First-principles data

With r2SCAN molecular dynamics, we obtain for the recoil ejection of H from the surface of hydroxylated anatase TiO2(001), with 4.7 terminal OH per nm² (hydrogen at the very top of the slab, attached through 1 H–O bond, recoiling perpendicularly outward, 0 K, 1.28 nm² cell) (remark: not checked against measurements) an estimated residual outward kinetic energy of H after escape, for a recoil energy of 5.955 eV of 0.11 eV and an estimated residual outward kinetic energy of H after escape, for a recoil energy of 7.749 eV of 2.13 eV. With r2SCAN molecular dynamics, we obtain for the recoil ejection of H from the surface of surface obtained by adding 3.6 H atoms per nm² to bare Mo(110) (T = 0 K, cell area A = 0.84 nm², outward recoil ⊥ surface, outermost H bound to 3 substrate Mo atoms) (remark: not checked against measurements) an estimated residual outward kinetic energy of H after escape, for a recoil energy of 3.306 eV of 0.08 eV and an estimated residual outward kinetic energy of H after escape, for a recoil energy of 4.779 eV of 1.57 eV.